First-principles data

With HSE06, we obtain for Au5Zn4Ge [P4/mmm, No. 123] (remark: doubtful: it includes the strain energy of another functional's geometry) a formation energy from the elements of -0.14 eV atom⁻¹.
Calculations on a Ba3Zn2P4(010) slab [C2/m, No. 12] (film thickness 6.5 Å) with HSE03 (remark: doubtful: the cells may differ in a second way, such as a distortion that only some of them made, so their differences needn't come from the stated change) yield an ionization potential of 2.92 eV.
With MACE-MPA-0 (machine-learned potential), we obtain for SnS2 [Fd-3m, No. 227] a mean atomic volume of 23.8 A^3/atom.
Calculations on a thin film exposing the (100) face of NiS2 (thickness ~9 Å, Te replacing the outermost S atoms) with LDA yield a theoretical band gap of 0.00 eV.
With LDA, we obtain for a CdAs2(001) slab [P4_12_12, No. 92] (film thickness 10.3 Å) an ionization potential of 4.84 eV.
With SevenNet-0 (machine-learned potential), we obtain for La2NiSb [Pnma] a lowest zone-centre optic mode frequency (negative when imaginary) of 34.46 cm⁻¹.
Calculations on a Sn_Cr center in MnZnCr4S8 [I-4m2, No. 119] (1 in every 8 substituted) with PBEsol yield a net magnetic moment of the simulation cell (spin only) of 10.1 Bohr magnetons and a maximum site-projected spin moment of 3.828 Bohr magnetons.
With r2SCAN+rVV10, we obtain for a neutral Vac_K center in KH2CoPO5 [Pmn2_1, No. 31] (40-atom supercell, elemental reference states) (remark: doubtful: it includes the strain energy of another functional's geometry) a ΔE_f of 3.97 eV.
With rMS-RPBEl, we obtain for Zn2PBr [I-42d, No. 122] a theoretical largest E_g near the Fermi energy of 2.248 eV and a theoretical energy gap between occupied and unoccupied states of 2.248 eV.
Calculations on a Bi_Sn center (site 2 of 2) in CuSn2Sb3 [Cc, No. 9] (1 in every 12 substituted) with PBEsol yield a density of states within about 0.4 eV of the Fermi energy of 0.226 states/eV per atom.
With r2SCAN+D3(BJ), we obtain for an isolated sheet of ordered Hf0.8Zr0.2Se2 [C2/m, No. 12] (1-layer-thick film) an EA of 4.97 eV.
With optB88-vdW, we obtain for a Hf3SiN(110) slab [Cmcm, No. 63] (film thickness 12.9 Å) a density of states within about 0.2 eV of the Fermi energy of 0.621 states/eV per atom.
With r2SCAN, we obtain for a (100) film of V3Ga2 (about 10 Å thick) a work function of 4.43 eV.
Calculations on IrGaS [Pmn2_1, No. 31] with r2SCAN+D3(BJ) yield a theoretical largest E_g near the Fermi energy of 0.816 eV and a theoretical energy gap between occupied and unoccupied states of 0.816 eV.
Calculations on Hf2TaAg [Ama2, No. 40] with r2SCAN yield a mean atomic volume of 19.4 A^3/atom.
Calculations on a TiCoAl(10-10) slab [P-62m, No. 189] (film thickness 8.0 Å) with PBEsol yield a work function of 4.41 eV.